formula, symmetry, method, result
NaCr2CmO8, "I-4m2, no. 119", r²SCAN, total magnetization 0.00 μB per formula unit
Cm4Zr3TiO14, "R-3m, no. 166", r²SCAN, total magnetization 0.00 μB per formula unit
C2H7CmO8S, "P-1, no. 2", r²SCAN+rVV10, total magnetization 7 μB per formula unit; saturation magnetisation μ_0M_s 0.46 T
CrCmOS2, C2/m, r²SCAN, total magnetization 0.00 μB per formula unit
K3Cm(AsO4)2, "P21/m, no. 11", r²SCAN, total magnetization 0.00 μB per formula unit
CmHPo, "P-6m2, no. 187", r²SCAN, total magnetization 0.00 μB per formula unit
KMnCmWO6, "P21, no. 4", r²SCAN+U, total magnetization 0.00 μB per formula unit
Ag3CmF7, Cm, r²SCAN, total magnetization 6 μB per formula unit; saturation magnetisation μ_0M_s 0.40 T; degree of spin polarisation at the Fermi energy 100 %
BaCoFeCmO6, "Cm, no. 8", r²SCAN+U, total magnetization 1 μB per formula unit; saturation magnetisation μ_0M_s 0.099 T; degree of spin polarisation at the Fermi energy -95 %
AlCm3TiS7, "P63, no. 173", r²SCAN, total magnetization 5 μB per formula unit; saturation magnetisation μ_0M_s 0.23 T
CmV(PO4)2, C2, r²SCAN+U, total magnetization 0.00 μB per formula unit
Cm2Ge2O7, P1, r²SCAN, total magnetization 0.00 μB per formula unit
La3Cr2CmV2O12, "Pmm2, no. 25", r²SCAN+U, total magnetization 0.00 μB per formula unit
MnCmTeO6, C2/c, r²SCAN+U, total magnetization 0.00 μB per formula unit
NaCu2CmF8, "I422, no. 97", r²SCAN+U, total magnetization 5 μB per formula unit; saturation magnetisation μ_0M_s 0.38 T
Cm2B4O9, P-1, r²SCAN, total magnetization 0.00 μB per formula unit
Cm5PS4, R-3m, r²SCAN, total magnetization 0.00 μB per formula unit
Rb3CmF8, "I4/mmm, no. 139", r²SCAN, total magnetization 5 μB per formula unit; saturation magnetisation μ_0M_s 0.25 T
K2Cm2Ti3O10, "I4/mmm, no. 139", r²SCAN, total magnetization 0.00 μB per formula unit
Sr2CmSbO6, P21/c, r²SCAN, total magnetization 0.00 μB per formula unit
Rb3Cm(PO4)2, "P-3m1, no. 164", r²SCAN, total magnetization 0.00 μB per formula unit
BaMn2CmO5, P4/mmm, r²SCAN+U, total magnetization 6.96 μB per formula unit; saturation magnetisation μ_0M_s 0.67 T; degree of spin polarisation at the Fermi energy 6 %
Cm2Se2S, Cmcm, r²SCAN+rVV10, total magnetization 0.00 μB per formula unit
Cm2SeS, "R-3m, no. 166", r²SCAN, total magnetization 0.00 μB per formula unit
Al2AmCmO6, "Imm2, no. 44", r²SCAN, total magnetization 1 μB per formula unit; saturation magnetisation μ_0M_s 0.11 T